First-principles data

ZrNbGa6 (#123), neutral vacancy on the Nb sublattice | r²SCAN with the RPA's correction | formation energy of a neutral Nb vacancy including the random phase approximation correction: 2.20 eV